First-principles data

[r2SCAN on HSE06 geometries] monoclinic ZrO2 in #14, (Y(Zr)–Al(Zr)) defect complex, charge -1, spin 1/2, about C1 symmetry, nucleus: Zr with 7 O at 2.03 to 2.35 Å, 2.17 Å from the atom with the most spin (remark: this charge is never the stable one; the isotropic part lacks core polarization; in a test radical the isotropic part was over 25% off the all-electron value): anisotropic component (A∥ − A_iso)/2 of the ⁹¹Zr hyperfine tensor = -0.85 MHz